Compound & Symmetry & System & Method & Remark & Result \\
\hline
(101̄0) hexagonal BaCrS₃ surface & No. 194 & thickness t = 22.8 Å & SevenNet-l3i5 (machine-learned potential) & - & surface energy 0.20 J m-2 \\
orthorhombic LaTaN₂O & No. 57 & - & vdW-DF & - & average electron effective mass 0.73 m_0 \\
monoclinic ordered Sn₀.₄₃₇₅Si₀.₅₆₂₅ & No. 8 & B at the Si position (site 3 of 9), substitution level 1/27 & HSE06 hybrid DFT & doubtful: it includes the strain energy of another functional's geometry & energy of substitution 0.64 eV \\
orthorhombic Y₂Co₅Ni₅ & No. 47 & Pt at the Co position (next to 3 Co and 5 Ni), substitution level 1/10 & GGA-PBEsol & - & N(E) within ~0.4 eV of E_F 1.244 states/eV per atom; spin polarization near E_F -49.62 %; net spin magnetisation per cell 15.69 μB; maximum atom-resolved spin moment 1.526 μB \\
ScAu & Pm-3m & - & r2SCAN+SOC & - & N(E) within ~0.4 eV of E_F 0.706 states/eV per atom \\
(1 0 0) monoclinic Ti₂V₃Si₄ surface & No. 14 & thickness t = 12.1 Å & WC & - & WF 4.65 eV \\
monoclinic Y₆As₅Bi & No. 12 & neutral O interstitial, supercell of 36 atoms & DFT-LDA & - & N(E) within ~0.4 eV of E_F 0.140 states/eV per atom \\
orthorhombic ordered Cd₀.₅Hg₀.₅S₀.₅Se₀.₅ & No. 31 & - & Stillinger-Weber (force field) & - & shear modulus (VRH average) 28.01 GPa; E_Hill 72.61 GPa; VRH Poisson's ratio 0.296; v_L (polycrystal) 3.806 km/s; polycrystalline transverse sound velocity 2.048 km/s; θ_D from the mean sound velocity 228.7 K \\
(1 0 0) monoclinic ZrPd₆Au₂ surface & No. 12 & thickness t = 12.6 Å & HSE06 hybrid DFT & doubtful: it includes the strain energy of another functional's geometry & surface energy 1.49 J m-2 \\
Au5Cu3Sn8 & P-3m1 & neutral Sn-on-Au antisite (site 2 of 3), 48-atom cell & r2SCAN meta-GGA & - & average outward relaxation of the first-neighbor shell around the defect 0.104 angstrom; greatest distance moved by any host atom 0.136 angstrom \\
MoSi2-type Ti2Pd & I4/mmm & Re substituting for Pd, 1 in 9 & optB88-vdW & doubtful: it includes the strain energy of another functional's geometry & energy of substitution 0.56 eV \\
Ge3C2 & Imm2 & neutral C vacancy (site 2 of 2), 30-atom cell & r2SCAN meta-GGA & - & average outward relaxation of the first-neighbor shell around the defect -0.140 angstrom; greatest distance moved by any host atom 0.596 angstrom \\